DFT results

| crystal | case | functional | remark | result |
|---|---|---|---|---|
| crystalline Ru$_{3}$Pt on an amorphous ZrO$_{2}$ substrate, with 4.5 O/nm² at the interface | - | r2SCAN with HSE06 band edges | a learned potential made the glass; doubtful | p-type SBH 2.696 eV |
| R-3m NaScO2(10-14) on Pm-3m LaAlO3(110) | - | r2SCAN+rVV10 with HSE06 band edges | - | valence band lineup (NaScO$_{2}$ measured from LaAlO$_{3}$) 0.32 eV; conduction band lineup (NaScO$_{2}$ measured from LaAlO$_{3}$) 1.23 eV |
| NaCl(001)/Pd(001) interface | - | r2SCAN+rVV10 | - | vertical distance across the interface 2.64 angstrom |
| Co$_{3}$V on an amorphous HfO$_{2}$ substrate | - | r2SCAN | a learned potential made the glass; this method failed a lab check: effective work function on HfO₂ | effective metal work function 4.070 eV |
| crystalline Cr on amorphous ZrO2 with 7 O/nm² between them | - | r2SCAN with HSE06 band edges | a learned potential made the glass; doubtful | p-type SBH 3.367 eV |
| Ir(001) on ZrO2(101) (tetragonal zirconia structure) | - | r2SCAN+rVV10 with HSE06 band edges | - | n-type SBH 2.35 eV |
| PtSeTe/ZrSSe bilayer | - | r2SCAN+rVV10 with HSE06 band edges | unreliable, as it has next to no gap; this method failed a lab check: barrier for holes | valence band lineup (ZrSSe measured from PtSeTe) -1.209 eV |
| P$\bar{3}$1m PbSb$_{2}$O$_{6}$(10$\bar{1}$2)/Ibam SiS$_{2}$(110) heterojunction | - | r2SCAN+rVV10 with HSE06 band edges | - | valence band lineup (PbSb$_{2}$O$_{6}$ measured from SiS$_{2}$) 0.48 eV; conduction band lineup (PbSb$_{2}$O$_{6}$ measured from SiS$_{2}$) -0.18 eV |
| I-42d ZnSnP2(110) on F-43m ScPdSb(110) | - | r2SCAN+rVV10 | - | work of separation (WoS) 1.42 J/m^2; shortest nearest-neighbour distance across the interface 2.49 angstrom; interfacial dipole energy 0.88 eV |
| Pm$\bar{3}$m SrMg(100) deposited on P2$_{1}$/c Ba$_{2}$Bi$_{2}$O$_{5}$(011) | - | r2SCAN+rVV10 with HSE06 band edges | this method failed a lab check: a barrier's change between two metals on one substrate | n-type SBH -0.03 eV; p-type SBH 2.76 eV |
| Cl as an interstitial at the interface of Al0.25Ga0.75As on GaAs(001) | 1.56×10¹⁴ per cm² | r2SCAN | - | E(interstitial in GaAs bulk) − E(main interface site) 0.25 eV; ΔE (interface interstitial minus main interface site) 0.00 eV; E(interstitial in Al$_{0.25}$Ga$_{0.75}$As bulk) − E(main interface site) 0.04 eV |
| V–β-Ga$_{2}$O$_{3}$($\bar{2}$01) interface | - | r2SCAN | - | γ$_{int}$ -2.41 J/m^2 |
| MgB$_{2}$(10$\bar{1}$1)/Au(111) interface | - | r2SCAN+rVV10 | - | vertical distance across the interface 2.06 angstrom |
| boron replacing silicon at the interface between TiSi(010) and Si(110) | 1.59×10¹⁴ per cm² | r2SCAN | the contact is strongly strained; the reference site may not be converged; an idealized interface; this method failed its lab check | energy of segregation from the silicon interior to the interface -1.32 eV; E(solute at interface) − E(solute in bulk TiSi) -0.60 eV; partition energy ΔE$_{part}$ (TiSi − Si) -0.71 eV |
| BL Pd$_{2}$SbTe$_{2}$ | - | r2SCAN+rVV10 | - | normal stiffness 116.3 GPa/nm; shear stiffness K$_{s}$ 52.8 GPa/nm; interlayer gap measured between outermost atom centers 2.467 angstrom |
| P-62m NaO(10-10) on Pn-3m Cu2O(110) | - | r2SCAN+rVV10 | - | shortest nearest-neighbour distance across the interface 1.85 angstrom |
| R-3m PtCoO2(01-12) on P63/mmc Cr2AlC(10-10) | - | r2SCAN+rVV10 | - | work of separation (WoS) 2.49 J/m^2; shortest nearest-neighbour distance across the interface 1.91 angstrom; contact potential difference Φ(PtCoO$_{2}$) − Φ(Cr$_{2}$AlC) 0.56 eV |
| crystalline CuV on an amorphous Al$_{2}$O$_{3}$ substrate, with 7 O/nm² at the interface | - | r2SCAN | a learned potential made the glass | metal work function after separation from the dielectric 4.462 eV; unrelaxed work of adhesion 1.582 J/m^2 |
| Fm-3m TbAs(100) on P4/nmm SmSF(001) | - | r2SCAN+rVV10 | this method failed a lab check: work of separation | work of separation (WoS) 0.45 J/m^2 |
| Pnma TiSi(110)/Fd$\bar{3}$m Si(100) interface | - | r2SCAN+rVV10 | - | shortest nearest-neighbour distance across the interface 2.33 angstrom; interfacial dipole energy -0.42 eV |
| Zn(0001) on LiNbO3(11−20) (lithium niobate structure) | - | r2SCAN+rVV10 | - | vertical distance across the interface 2.40 angstrom |
| P6$_{3}$/mmc NbSe$_{2}$(0001)/P4$_{1}$2$_{1}$2 SiO$_{2}$(001) interface | - | r2SCAN+rVV10 | - | shortest nearest-neighbour distance across the interface 1.79 angstrom; interfacial dipole energy -1.60 eV |
| P$\bar{3}$m1 Nd$_{2}$O$_{2}$S(0001)/P6$_{3}$mc CdS(10$\bar{1}$0) interface | - | r2SCAN+rVV10 | - | work of separation (WoS) 0.99 J/m^2; shortest nearest-neighbour distance across the interface 2.24 angstrom; interfacial dipole energy -1.37 eV |
| substitutional Pt on the Ti site at the Ti$_{5}$Si$_{3}$(0001)/Si(111) interface | 1.95×10¹⁴ per cm² | HSE06 | another sort of site lies lower; the contact is strongly strained; a lone dopant may differ; an idealized interface; the same calculation in r2SCAN failed its lab check | E(solute at interface) − E(solute in bulk Ti$_{5}$Si$_{3}$) -1.19 eV |